DFT results

Formula  Symmetry  Method  Result
Al12P9Sb2As  No. 8  r²SCAN  density 2.894 g/cm^3; average nearest-neighbour interatomic distance 2.393 Å; unit-cell parameter a 6.860 Å; lattice parameter b 11.88 Å; unit-cell edge length c 13.17 Å; β angle of the conventional unit cell 100.0 °
Na8Se3S  No. 221  GGA-PBEsol  density 2.507 g/cm^3; average nearest-neighbour interatomic distance 2.869 Å; unit-cell parameter a 6.694 Å; mean S–neighbor distance (8 nearest neighbors) 2.855 Å; mean Se–neighbor distance (8 nearest neighbors) 2.914 Å
AuAlGa  F-43m  r²SCAN  density 8.908 g/cm^3; average nearest-neighbour interatomic distance 2.610 Å; mean Al–neighbor distance (4 nearest neighbors) 2.610 Å; mean Ga–neighbor distance (4 nearest neighbors) 2.610 Å
Au3CuBi2In2Sn  No. 156  GGA-PBE  density 10.38 g/cm^3; average nearest-neighbour interatomic distance 2.800 Å; unit-cell parameter a 4.618 Å; unit-cell edge length c 12.31 Å; mean Bi–neighbor distance (10 nearest neighbors) 3.312 Å; mean Cu–neighbor distance (10 nearest neighbors) 3.067 Å